Simulation summary

With DFT (PBE), we obtain for orthorhombic calcium pentafluoroaluminate (space group C2221) a formation energy of -3.67 eV per atom.
With r2SCAN meta-GGA, we obtain for monoclinic LiCuO2 (space group C2/m) a B_0 of 92 GPa.
With r2SCAN meta-GGA, we obtain for weberite (Na2MgAlF7) a net magnetization of 0.00 μB per atom.
Calculations on hexagonal FeCo (space group P63/mmc) with DFT (PBE) yield a ρ of 8.39 g cm⁻³, an E_hull (compound itself excluded from the hull) of 155 meV/atom, a cohesive energy of the solid of 4.88 eV per atom and a density of states at the Fermi level of 1.38 per eV per atom. In experiments on FeCo (wairauite, Pm-3m), the density is 8.23 g/cm³ (calculated from X-ray cell).
With HSEsol, we obtain for monoclinic CuCdBS3 (space group P21) a formation energy of -0.56 eV per atom.
With HSE06 hybrid DFT, we obtain for monoclinic manganous bicarbonate (space group P21/c) an E_g (HSE06) of 5.64 eV.
Calculations on Tl5InTe3 (space group P31m) with r²SCAN+rVV10 yield a net magnetization of 0.00 μB per atom.
With DFT (PBE), we obtain for orthorhombic Nb3Ru5 (space group Cmmm) (nonmagnetic calculation) a formation energy of -0.22 eV per atom.
Calculations on ScZr5Al2 (space group I4/mmm) with r2SCAN meta-GGA yield a net magnetization of 0.00 μB per atom.
With r2SCAN meta-GGA, we obtain for orthorhombic CrNiPt (space group Imm2) a modulus of elasticity in shear of 101.8 GPa and a Young modulus of 260 GPa.
With r2SCAN meta-GGA, we obtain for La4Zr3O12 (space group R3) a ρ of 6.19 g cm⁻³, an E_hull (compound itself excluded from the hull) of 112 meV/atom and a cohesive energy of the solid of 7.19 eV per atom.
With r2SCAN meta-GGA, we obtain for full-Heusler Ni2HfSn (space group Fm-3m) a net magnetization of 0.00 μB per atom.